DFT results

Hf2S3Se, neutral Hf vacancy (next to 3 S and 3 Se) in a sheet, 36-atom cell; HSEsol (remark: doubtful); ionization energy: 6.78 eV
YAlSi2 (P-3m1, trigonal), (10-11) slab, 10.1 Å thick film; r2SCAN+SOC (remark: doubtful: it includes the strain energy of another functional's geometry); surface energy: 1.45 J/m²
RhNiP (P4/nmm, tetragonal), (100) slab, 5.2 Å thick film; DFT-PBEsol; work function: 5.07 eV
Sr2Au3Ga4Sb (C222, orthorhombic); DFT-PBEsol; density of states within about 0.4 eV of the Fermi level: 0.382 states/eV per atom
NbRu3, (0001) film, about 9 Å thick, with Cu for the outermost Ru; DFT-PBEsol; density of states within about 0.2 eV of the Fermi level: 0.691 states/eV per atom
TeP2O6ClF (P3, trigonal); HSE06+D3; calculated band gap: 5.07 eV
UOS (P4/nmm, tetragonal), P_S, on 1 of 8 sublattice sites; DFT-PBEsol; net spin moment of the cell: 14.25 μB; largest spin moment on one atom: 1.517 μB
Ba2MgAu (P4/mmm, tetragonal), (110) slab, 11.4 Å thick film; DFT-HSE06; work function: 2.38 eV
GdSF (P4/nmm, tetragonal), neutral V_S, 24-atom supercell, referenced to the pure elements; DFT-r2SCAN; formation energy: 4.64 eV
Ni4ZnAl (C2/m, monoclinic), (100) slab, 11.5 Å thick film; PET-OMat-S (machine-learned potential); surface energy: 2.10 J/m²
BaAgGa6 (P4/mmm, tetragonal), neutral N_i, 32-atom supercell, referenced to the pure elements; DFT-r2SCAN; formation energy: 0.26 eV
La2CuO4 (Cmce), S substituting for O (6-fold site), 1 in 16; MACE-MPA-0 (machine-learned potential); substitution energy: 3.16 eV
Hf5Ru6Sn (Immm), neutral Ru vacancy (14-fold site), 24-atom cell, from the pure elements; BEEF-vdW (remark: doubtful: it includes the strain energy of another functional's geometry); formation energy: 2.08 eV
ordered PbS0.75Se0.25 (Cmmm, orthorhombic), neutral O_i, 32-atom supercell, referenced to the pure elements; r2SCAN+rVV10 (remark: doubtful: it includes the strain energy of another functional's geometry); formation energy: -0.43 eV
Ir2Pt, (010)-cut slab, roughly 12 Å in thickness, outermost Ir sites occupied by Co; PBEsol+DMFT; largest lasting moment of a d shell in the paramagnet: 1.305 μB; largest instantaneous moment of a d shell: 1.804 μB; mass enhancement of the quasiparticles: 2.129
Tl2ReBr6 (C2/m, monoclinic), Te_Br (site 1 of 2), on 1 of 24 sublattice sites; DFT-r2SCAN (remark: not the ground state; doubtful: it includes the strain energy of another functional's geometry); substitution energy: 1.88 eV
La2RhPdGe4 (Amm2, orthorhombic), (110) slab, 4.6 Å thick film; DFT-r2SCAN; mean distance to the nearest neighbour: 2.579 Å; distance between the film's outermost nuclei: 3.045 Å; shortest distance between two atoms: 2.374 Å
CrAg3S4 (I-42m), neutral Cr vacancy, 32-atom cell; DFT-PBEsol; density of states within about 0.4 eV of the Fermi level: 0.537 states/eV per atom; spin polarisation near the Fermi level: 13.38 %; largest spin moment on one atom: 0.712 μB
ZrNb5N6 (R32, rhombohedral), neutral V_Nb (site 2 of 2), supercell size: 48 atoms; DFT-r2SCAN; mean outward shift of the defect site's first shell of neighbours: 0.075 Å; largest shift of a host atom: 0.084 Å
RhNi4 (I4/mmm, tetragonal); DFT-PBEsol; density of states within about 0.2 eV of the Fermi level: 1.670 states/eV per atom; spin polarisation near the Fermi level: -51.60 %; shear modulus (Hill average): 112.5 GPa; Young's modulus (Hill average): 291.2 GPa; elastic constant C11: 400.2 GPa; elastic constant C12: 126.3 GPa
Ti2VSi2Ge (Cmmm, orthorhombic), (100) slab, 10.6 Å thick film; PBEsol+DMFT; largest lasting moment of a d shell in the paramagnet: 0.268 μB; largest instantaneous moment of a d shell: 1.869 μB; mass enhancement of the quasiparticles: 1.215
YNi2In (P63/mmc, hexagonal), (10-10) slab, 7.5 Å thick film; DFT-r2SCAN; work function: 3.56 eV
Cu2CdSiSe3Te (Cm, monoclinic), (010) slab, 4.1 Å thick film; DFT-HSE06; electron affinity: 3.62 eV
TaCoAl2 (P4/mmm, tetragonal), neutral V_Co, 32-atom supercell, referenced to the pure elements; optB88-vdW (remark: doubtful: it includes the strain energy of another functional's geometry); formation energy: 0.82 eV